First-principles data

With r2SCAN meta-GGA, we obtain for HfMn2Pd8 (space group C2/m) a plasma frequency ω_p of 2.84 eV, a root-mean-square Fermi velocity of 3.27 ×10⁵ m/s, an electrical resistivity times electron MFP of 23.8 ×10⁻¹⁶ Ω m², a minimum unscreened plasma frequency of 2.45 eV, an ω_p,max of 3.32 eV and a best-axis ρλ of 21.2 ×10⁻¹⁶ Ω m².
Calculations on monoclinic Ba8PdPt4 (space group Cm, monoclinic) with r2SCAN meta-GGA yield a plasma frequency ω_p of 1.84 eV, a root-mean-square Fermi velocity of 3.07 ×10⁵ m/s, an electrical resistivity times electron MFP of 48.0 ×10⁻¹⁶ Ω m², a minimum unscreened plasma frequency of 1.52 eV, an ω_p,max of 2.32 eV and a best-axis ρλ of 31.2 ×10⁻¹⁶ Ω m².
With r2SCAN meta-GGA, we obtain for orthorhombic MnNi5Rh2 (space group Pbam, orthorhombic) a plasma frequency ω_p of 4.63 eV, a root-mean-square Fermi velocity of 3.07 ×10⁵ m/s, an electrical resistivity times electron MFP of 9.32 ×10⁻¹⁶ Ω m², a minimum unscreened plasma frequency of 4.30 eV, an ω_p,max of 4.93 eV and a best-axis ρλ of 7.62 ×10⁻¹⁶ Ω m².
Calculations on monoclinic Fe2Co2Al7 (space group C2/m, monoclinic) with r2SCAN meta-GGA yield a plasma frequency ω_p of 3.42 eV, a root-mean-square Fermi velocity of 5.53 ×10⁵ m/s, an electrical resistivity times electron MFP of 27.9 ×10⁻¹⁶ Ω m², a minimum unscreened plasma frequency of 3.25 eV, an ω_p,max of 3.59 eV and a best-axis ρλ of 25.0 ×10⁻¹⁶ Ω m².
With r2SCAN meta-GGA, we obtain for orthorhombic Hf5ZrRu6 (space group Cmmm, orthorhombic) a plasma frequency ω_p of 4.01 eV, a root-mean-square Fermi velocity of 7.58 ×10⁵ m/s, an electrical resistivity times electron MFP of 24.0 ×10⁻¹⁶ Ω m², a minimum unscreened plasma frequency of 3.92 eV, an ω_p,max of 4.08 eV and a best-axis ρλ of 23.4 ×10⁻¹⁶ Ω m².
With r2SCAN meta-GGA, we obtain for orthorhombic Hf2NiZn3 (space group Pmm2, orthorhombic) a plasma frequency ω_p of 4.24 eV, a root-mean-square Fermi velocity of 3.87 ×10⁵ m/s, an electrical resistivity times electron MFP of 11.5 ×10⁻¹⁶ Ω m², a minimum unscreened plasma frequency of 2.96 eV, an ω_p,max of 5.50 eV and a best-axis ρλ of 7.25 ×10⁻¹⁶ Ω m².
Calculations on ZrCoIrZn (space group F-43m) with r2SCAN meta-GGA yield a plasma frequency ω_p of 3.05 eV, a root-mean-square Fermi velocity of 3.90 ×10⁵ m/s and an electrical resistivity times electron MFP of 21.8 ×10⁻¹⁶ Ω m².
Calculations on tetragonal Sc2OsZn (space group P4/mmm, tetragonal) with r2SCAN meta-GGA yield a plasma frequency ω_p of 4.75 eV, a root-mean-square Fermi velocity of 5.44 ×10⁵ m/s, an electrical resistivity times electron MFP of 12.4 ×10⁻¹⁶ Ω m², a minimum unscreened plasma frequency of 4.43 eV, an ω_p,max of 5.31 eV and a best-axis ρλ of 10.1 ×10⁻¹⁶ Ω m².
With r²SCAN+rVV10, we obtain for orthorhombic Sc3ZrSb4 (space group Cmmm, orthorhombic) a plasma frequency ω_p of 3.63 eV, a root-mean-square Fermi velocity of 6.40 ×10⁵ m/s, an electrical resistivity times electron MFP of 24.1 ×10⁻¹⁶ Ω m², a minimum unscreened plasma frequency of 3.55 eV, an ω_p,max of 3.67 eV and a best-axis ρλ of 23.5 ×10⁻¹⁶ Ω m².
Calculations on orthorhombic Sc5Pd6Ag (space group Immm, orthorhombic) with r2SCAN meta-GGA yield a plasma frequency ω_p of 4.74 eV, a root-mean-square Fermi velocity of 4.99 ×10⁵ m/s, an electrical resistivity times electron MFP of 11.6 ×10⁻¹⁶ Ω m², a minimum unscreened plasma frequency of 4.54 eV, an ω_p,max of 4.86 eV and a best-axis ρλ of 11.1 ×10⁻¹⁶ Ω m².
With r2SCAN meta-GGA, we obtain for hexagonal SrAg6In4 (space group P-6, hexagonal) a plasma frequency ω_p of 5.49 eV, a root-mean-square Fermi velocity of 7.96 ×10⁵ m/s, an electrical resistivity times electron MFP of 13.9 ×10⁻¹⁶ Ω m², a minimum unscreened plasma frequency of 5.09 eV, an ω_p,max of 6.22 eV and a best-axis ρλ of 11.9 ×10⁻¹⁶ Ω m².
Calculations on orthorhombic ZrPt2 (space group Pnma, orthorhombic) with r2SCAN meta-GGA yield a plasma frequency ω_p of 2.19 eV, a root-mean-square Fermi velocity of 3.29 ×10⁵ m/s, an electrical resistivity times electron MFP of 41.0 ×10⁻¹⁶ Ω m², a minimum unscreened plasma frequency of 2.11 eV, an ω_p,max of 2.26 eV and a best-axis ρλ of 39.4 ×10⁻¹⁶ Ω m².
Calculations on orthorhombic Ca2NiSn3 (space group Fmmm, orthorhombic) with r2SCAN meta-GGA yield a plasma frequency ω_p of 3.08 eV, a root-mean-square Fermi velocity of 4.64 ×10⁵ m/s, an electrical resistivity times electron MFP of 25.9 ×10⁻¹⁶ Ω m², a minimum unscreened plasma frequency of 2.80 eV, an ω_p,max of 3.25 eV and a best-axis ρλ of 23.2 ×10⁻¹⁶ Ω m².
With r2SCAN meta-GGA, we obtain for LaAu2 (space group I41/amd) a plasma frequency ω_p of 3.73 eV, a root-mean-square Fermi velocity of 5.37 ×10⁵ m/s, an electrical resistivity times electron MFP of 20.2 ×10⁻¹⁶ Ω m², a minimum unscreened plasma frequency of 3.30 eV, an ω_p,max of 3.93 eV and a best-axis ρλ of 19.0 ×10⁻¹⁶ Ω m².
With r2SCAN meta-GGA, we obtain for orthorhombic Rh2IrGa4 (space group Cmmm, orthorhombic) a plasma frequency ω_p of 4.97 eV, a root-mean-square Fermi velocity of 6.14 ×10⁵ m/s, an electrical resistivity times electron MFP of 13.1 ×10⁻¹⁶ Ω m², a minimum unscreened plasma frequency of 3.52 eV, an ω_p,max of 5.90 eV and a best-axis ρλ of 9.02 ×10⁻¹⁶ Ω m².
Calculations on orthorhombic Ba2Pd5In4 (space group Fmmm, orthorhombic) with r2SCAN meta-GGA yield a plasma frequency ω_p of 2.76 eV, a root-mean-square Fermi velocity of 4.12 ×10⁵ m/s, an electrical resistivity times electron MFP of 29.7 ×10⁻¹⁶ Ω m², a minimum unscreened plasma frequency of 2.42 eV, an ω_p,max of 3.29 eV and a best-axis ρλ of 23.4 ×10⁻¹⁶ Ω m².